Calculated properties

| formula | space group | case | theory | remark | result |
|---|---|---|---|---|---|
| MgZnO2 | Pmc21, no. 26 | Pt at the Mg position, atomically ordered alloy | DD-RSH-CAM | - | zero phonon line (hole capture at charge 0) 3.38 eV; relaxation energy (hole capture at charge 0) 1.04 eV; mean phonon energy (hole capture at charge 0) 61 meV; lower bound on the Huang Rhys factor (hole capture at charge 0) 17.2; classical barrier to nonradiative capture (hole capture at charge 0) 1.30 eV; emission peak if radiative (hole capture at charge 0) 2.33 eV |
| Al4Sb3As | P-43m, no. 215 | interstitial Ti atom, atomically ordered alloy | DD-RSH-CAM | a lower state may be missing; this method missed its lab check on levels | zero phonon line (electron capture at charge +2) 0.85 eV; relaxation energy (electron capture at charge +2) 0.10 eV; emission peak if radiative (electron capture at charge +2) 0.75 eV; emission width at 300 K (electron capture at charge +2) 0.17 eV |